bare C54-TiSi2(001) substrate against an amorphous HfO2 substrate with 6.7 × 10¹⁴ OH/cm², initial uptake of MoO2Cl2 after the inhibitor acetylacetone (enol) (100 Pa; a layer with a one-molecule gap in each cell wherever it stays), gas-phase precursor at a pressure of 10 Pa by transition-state theory on r²SCAN+rVV10 (no better than guessing on published processes) (remark: this method missed its lab check on sticking probabilities; first steps on ideal surfaces, not a film's selectivity; one patch of a glass that a learned potential made; the slab has a lower form; this approach missed its lab check on selectivity; uptake on HfO2 is rough; uptake on TiSi2(001) may be too high) => log10 of the uptake rate on TiSi2(001) over that on HfO2 at 250 °C 0.0, log10 of the uptake rate on TiSi2(001) over that on HfO2 at 400 °C 0.1
one O2 molecule on free-standing monolayer h-BN with a four-atom hole (one N and its three neighbours) whose 6 rim atoms are replaced by O, in its physisorption well by rev-vdW-DF2 on r²SCAN+rVV10 geometries => total magnetic moment 2 μB
amorphous In-Ga-Zn oxide (In:Ga:Zn = 1:4:1), Ga atom (bonded to 5 O at 1.84 to 2.03 Å), defect-free, quenched sample 1 by r²SCAN with semicore states (remark: such values missed their lab check; a learned potential made the glass) => C_Q(⁷¹Ga) -22.6 MHz
short-circuited TiN(111)/Pca2_1-Hf0.5Zr0.5O2(001)/TiN(111) heterostructure with each electrode terminated by its Ti plane, 8 cation planes thick, ordered alloy, rock-salt TiN strained to fit the film, abrupt single-domain model, polarization counted from cubic fluorite, polarized from bottom to top, with one O vacancy between cation planes 6 and 7 from the bottom, on a site that is fourfold in the bulk, one per 79 Å², neutral cell, planes counted from the interface that the polarization points away from by r²SCAN+rVV10 (remark: not checked against measurements; the film became distorted at an interface) => defect-induced Δ(E_band − E_F) in cation plane 1 -0.01 eV, defect-induced Δ(E_band − E_F) in cation plane 2 -0.01 eV, defect-induced Δ(E_band − E_F) in cation plane 3 -0.01 eV, defect-induced Δ(E_band − E_F) in cation plane 4 0.00 eV, defect-induced Δ(E_band − E_F) in cation plane 5 0.00 eV, defect-induced Δ(E_band − E_F) in cation plane 6 0.07 eV
clean Ru(0001) vs. SiOCH modelled as methylated a-SiO2 with 2.8 Si-CH3/nm² and 1.4 OH/nm², initial uptake of tricarbonyl(1,3-cyclohexadiene)ruthenium after the inhibitor (dimethylamino)trimethylsilane (100 Pa; a layer with a one-molecule gap in each cell wherever it stays, which leaves SiOCH with none), gas-phase precursor at a pressure of 10 Pa by transition-state theory on rev-vdW-DF2//r²SCAN+rVV10 (no better than guessing on published processes) (remark: this method missed its lab check on sticking probabilities; first steps on ideal surfaces, not a film's selectivity; one patch of a glass that a learned potential made; the limits are for a further step that takes 1 s or no time; the slab may have a lower form; this approach missed its lab check on selectivity; uptake on Ru(0001) may be too high) => lower bound on log10 of the ratio of uptake rates, Ru(0001) to SiOCH, at 150 °C 15.1, lower bound on log10 of the ratio of uptake rates, Ru(0001) to SiOCH, at 250 °C 13.5, lower bound on log10 of the ratio of uptake rates, Ru(0001) to SiOCH, at 350 °C 12.4, orders of magnitude by which uptake on Ru(0001) is faster than on SiOCH at 150 °C, upper limit 17.6, orders of magnitude by which uptake on Ru(0001) is faster than on SiOCH at 250 °C, upper limit 15.3, orders of magnitude by which uptake on Ru(0001) is faster than on SiOCH at 350 °C, upper limit 13.7
indium monophosphide (space group F-43m, #216), As_In at the (111) CTB, rotation twin boundary, defect charge 0, with respect to the same defect in the bulk by PBEsol on rescaled r²SCAN geometries (VASP) (remark: not checked against measurements) => site energy E_site in hexagonal (ABA) stacking at a distance of 1.3 Å from the central plane of the fault in the anion-face direction -0.018 eV, site energy at 2.1 Å from the fault center toward the cation face (cubic stacking) -0.057 eV
V_O–La_Hf defect associate at the (011) wall between head-to-tail 90° domains in polar Pca2₁ Hf0.5Zr0.5O2, a twin that exchanges b and c, by the operation (a,c,b), cations ordered in planes that alternate along a, charge +1, defect at (0, 0, 0) and (0.25, -0.25, -0.25) of the non-polar parent's cell, 3-fold O site, one defect per 75 Å² of wall by HSE06 on r²SCAN+rVV10 geometries (remark: not checked against measurements; the periodic cell distorts the wall's potential step; uncorrected for its images' field, which can attract the wall) => defect energy offset between the two domains, magnitude 0.002 eV
MoOF4* → MoF4* + O* on Mo(110) by optB88-vdW//rev-vdW-DF2 (remark: the same calculation in rev-vdW-DF2 missed its lab check; the barrier may be too low, as DFT didn't follow the whole path; it probably has a faster way to split) => forward activation barrier from the adsorbed reactant 0.12 eV, E_TS − E(gas-phase reactant) -3.59 eV
gas-phase dissociation AlMe2(SMe) → AlMe2 + SMe by PBE0-D3(BJ)//ωB97X-D3(BJ) (remark: not checked against measurements) => BDE at 0 K 3.80 eV
dissociation of adsorbed CH3OH into adsorbed CH2OH and an adsorbed H atom on Si-terminated PtSi(011) (axes b < a < c) by harmonic transition-state theory on rev-vdW-DF2 (remark: this method missed its lab check on barriers) => lg(k_fwd/s⁻¹) at 200 °C -0.7, lg(k_fwd/s⁻¹) at 300 °C 1.8, lg(k_fwd/s⁻¹) at 400 °C 3.5, log10 of the reverse rate constant in s⁻¹ at 300 °C, per site at unit coverages -3.2, log10 of the reactive uptake coefficient per gas-surface collision at T = 300 °C -8.0
overlayer of P atoms on the mixed Ni/Si termination of NiSi(010) (axes chosen so that b < a < c), simulation cell of 1.16 nm² in the surface plane by rev-vdW-DF2 (remark: not checked against measurements) => adlayer formation energy per adsorbate at 0.9/nm², with gaseous PH3 and H2 as reference states -1.43 eV, adlayer formation energy per adsorbate at 3.5/nm², with gaseous PH3 and H2 as reference states -1.43 eV, adlayer formation energy per adsorbate at 5.2/nm², with gaseous PH3 and H2 as reference states -1.21 eV, adlayer formation energy per adsorbate at 6.9/nm², with gaseous PH3 and H2 as reference states -1.05 eV, adlayer formation energy per adsorbate at 10.4/nm², with gaseous PH3 and H2 as reference states -0.81 eV, adlayer formation energy per adsorbate at 13.9/nm², with gaseous PH3 and H2 as reference states -0.67 eV
monoclinic (P21/c) Hf0.5Zr0.5O2 with Al on 6.25% of the cation sites and compensating vacancies on 1.56% of the O sites, clamped to the polar phase's (001) plane at -3% biaxial strain, in its own lowest orientation, one quasi-random Hf15Zr15Al2O63 cell by r²SCAN+rVV10 (remark: not checked against measurements) => shortest edge length of the pseudo-cubic unit cell 4.868 Å, b_pc (a_pc ≤ b_pc ≤ c_pc) 5.083 Å, long-axis lattice parameter of the pseudocubic cell 5.388 Å